Calculated properties

When Mg2Pd5PtB (I4mm) is calculated with LAK (remark: doubtful: it includes the strain energy of another functional's geometry), the energy of mixing from Mg2Pt6B and Mg2Pd6B in the Fm-3m structure is -17.21 meV/atom.